1. bare monoclinic ZrO2(-111), surface Zr atom (bonded to 6 O, and to N of the adsorbate; 0.9 Å below the adsorbate-free surface's top heavy atom) beside intact adsorbed trisilylamine, coverage 0.75 per nm²: r2SCAN+rVV10 (remark: at best metastable, as a reacted form is lower) Zr-O bond length (min) 2.07 Å, distance from Zr to its farthest bonded O neighbor 2.23 Å, surface–adsorbate Zr–N bond length 2.37 Å